Calculated properties

Within rVV10, C₂₄H₁₄N₂O₂Se₂ (P2₁/c) is found to have a heat of formation of -0.08 eV per atom. Within PBEsol, the Ta-Mo compound TaMo (Fd-3m) (on the lattice of WMo) is found to have a ν_VRH of 0.354, a longitudinal acoustic velocity (polycrystalline average) of 5.373 km s⁻¹, a transverse elastic wave velocity in the polycrystal of 2.555 km s⁻¹ and a θD from elastic constants of 343.1 K. BaBe₂ZnB₂O₆F₂ (P-3) (at 2 GPa) was studied in HSE06, where its calculated E_gap equals 7.31 eV. Co3PtAl2 (Cm) was studied in TM, where its density of states within about 0.2 eV of the Fermi energy equals 0.894 states/eV per atom, its spin polarization ratio near the Fermi energy equals -44.03 % and its largest on-site spin moment equals 1.280 μB. carbon diselenide (CSe₂) (P4₂/mnm) was studied in PBEsol+D3 (remark: doubtful: it relaxed to a cell whose proportions differ from the given one's by over 8%), where its V/N equals 27.8 A^3/atom. the Ta-Cu-Al compound TaCu₂Al (P4/mmm) was studied in HSE06, where its calculated E_gap equals 0.00 eV. Within r²SCAN, OsP (Pnma) is found to have a V/N of 14.2 A^3/atom. AlAuB4 (P6/mmm) was studied in HSE06, where its density of states within about 0.2 eV of the Fermi energy equals 0.094 states/eV per atom. Within PBEsol, anticotunnite lithium oxide (at 4 GPa) (remark: doubtful: two programs disagree under PBEsol) is found to have a conduction-band effective mass of 0.85 mₑ. Mg4TiSnO8 (P-1) (-0.5% biaxial strain in the (001) plane) was studied in PBEsol, where its conduction-band effective mass equals 0.90 mₑ. Within r²SCAN+SOC, MgTaRu2 (Fm-3m) is found to have a density of states within about 0.2 eV of the Fermi energy of 0.707 states/eV per atom. Mn₆C₂O (P4₂/mnm) was studied in r²SCAN, where its net magnetization equals 1.99 μB/atom. Ta₂MnFeIr₂Al₂ (P-4m2) was studied in LDA, where its atomic orbital magnetic moment (most magnetic element) equals -0.001 μB, its ν_VRH equals 0.317, its longitudinal acoustic velocity (polycrystalline average) equals 5.408 km s⁻¹, its transverse elastic wave velocity in the polycrystal equals 2.800 km s⁻¹ and its θD from elastic constants equals 391.2 K. ordered Ta₀.₂Nb₀.₈Ru (P2/m) was studied in PET-OMat-S (machine-learned potential), where its lowest q = 0 optical phonon frequency ν_opt (minus sign if imaginary) equals -87.48 cm-1. Within HSE06, CdPb4S5 (I4/mmm) (+1% uniaxial strain along [100]) is found to have a V/N of 25.8 A^3/atom. Na₅HF₄ (C2/m) (+1% biaxial strain in the (010) plane) was studied in r²SCAN, where its energy relative to the unstrained structure equals 0.427 meV/atom and its mean biaxial stress (tension positive) equals 0.967 GPa.